Computed values

1. α-cristobalite SiO2(101) with 4.9 single silanols per nm², reaction O-H* + Si(OMe)4 + MeNH2 → O-Si(OMe)3* + MeOH + MeNH2 (first ligand exchange), 1.63 nm² cell: transition-state theory on HSE06-D3(BJ)//r2SCAN+rVV10 with a ωB97M-V cluster correction (remark: r2SCAN+rVV10 missed its lab check on barriers; the products lie above the transition state) decadic logarithm of the unimolecular rate constant (s⁻¹) for reaction of the adsorbed complex at 100 °C 5.4, decadic logarithm of the unimolecular rate constant (s⁻¹) for reaction of the adsorbed complex at 200 °C 6.8, decadic logarithm of the unimolecular rate constant (s⁻¹) for reaction of the adsorbed complex at 300 °C 7.6, decadic logarithm of the unimolecular rate constant (s⁻¹) for reaction of the adsorbed complex at 400 °C 8.2